Computed values

- diamond cubic Si [Fd-3m], B on Si's site next to Zn on Si's site, charge 0, spin 1/2, about Cs symmetry, nucleus: Si with 4 Si at 2.36 to 2.37 Å, 3.81 Å from the atom with the most spin, mean of 2 alike, the higher in isotropic coupling's size of 2 such: HSE06 (remark: the ground state is unsure; probably depends on the cell's size; the isotropic part lacks core polarization) ²⁹Si principal hyperfine coupling constant (smallest in magnitude) -4.56 MHz, ²⁹Si hyperfine parameter A<sub>2</sub> (principal values ordered by magnitude) -5.11 MHz, largest-magnitude principal component of A(²⁹Si) -18.4 MHz
- alpha-quartz silicon(IV) oxide [P3<sub>2</sub>21], N substituting for O complexed with H in an interstitial position, charge -1, spin 1/2, about C1 symmetry, nucleus: Si with 4 O at 1.59 to 1.62 Å, 3.85 Å from the atom with the most spin: HSE06 (remark: this charge is never the stable one; the isotropic part lacks core polarization) ²⁹Si principal hyperfine coupling constant (smallest in magnitude) -52.1 MHz, ²⁹Si hyperfine parameter A<sub>2</sub> (principal values ordered by magnitude) -52.3 MHz, largest-magnitude principal component of A(²⁹Si) -58.9 MHz
- 4H-SiC [P63mc], Mg on Si's site next to interstitial H, 4H polytype, charge +1, spin 1, on the quasi-cubic site of Si, about Cs symmetry, nucleus: Si with 4 C at 1.86 to 1.88 Å, 1.86 Å from the atom with the most spin, mean of 2 alike: HSE06 (remark: the isotropic part lacks core polarization) ²⁹Si principal hyperfine coupling constant (smallest in magnitude) 11.1 MHz, ²⁹Si hyperfine parameter A<sub>2</sub> (principal values ordered by magnitude) 12.6 MHz, largest-magnitude principal component of A(²⁹Si) 13.1 MHz
- beta-trisilicon tetranitride, Ge substituting for Si complexed with a Si-site vacancy, charge -1, spin 1/2, about C1 symmetry, nucleus: Si with 4 N at 1.69 to 1.75 Å, 1.69 Å from the atom with the most spin: HSE06 (remark: the isotropic part lacks core polarization) ²⁹Si principal hyperfine coupling constant (smallest in magnitude) 24.2 MHz, ²⁹Si hyperfine parameter A<sub>2</sub> (principal values ordered by magnitude) 28.2 MHz, largest-magnitude principal component of A(²⁹Si) 29.7 MHz